Simulation summary

r²SCAN predicts that BeZnSe2 (space group I-42d, tetragonal) has a net spin moment of 0.0 μB/atom.

r²SCAN predicts that Au5Ba8 (space group C2/m, monoclinic) has a formation energy of -0.6 eV per atom.

r²SCAN predicts that ZnPdTi6 (space group Pm-3, cubic) has a maximum atomic magnetic moment μ_max of 0.40 μ_B, a μ_0M of 0.00 T, an absolute DOS spin polarization at E_F of 0.00 % and a magnetic energy difference ΔE = E_other − E_FM (lowest-energy other order) of -6 meV per magnetic atom.

r²SCAN+rVV10 predicts that the (101) facet of Bi2RhSr (space group Immm, orthorhombic) has a γ_surf of 0.8 J/m^2.